Computed values

According to GGA-PBE, NaLi3H4 (Pmmm) (+1.5% biaxial strain in the (100) plane) has a lowest optical-branch frequency at the BZ center (negative for an imaginary mode) of 161.8 cm-1, a direction-averaged optical dielectric constant of 3.804 and a static refractive index n(0) averaged over directions of 1.950.
At the MS2 level, 2H-gallium monoarsenide (+1.2% [0001] uniaxial strain) shows a lowest optical-branch frequency at the BZ center (negative for an imaginary mode) of 56.76 cm-1.
At the GGA-PBE level, a 2D sheet of HfZrSe4 shows a lowest optical-branch frequency at the BZ center (negative for an imaginary mode) of 51.06 cm-1.
At the SevenNet-0 (machine-learned potential) level, Ge3Si3N8 (R-3m) shows a lowest optical-branch frequency at the BZ center (negative for an imaginary mode) of 202.9 cm-1.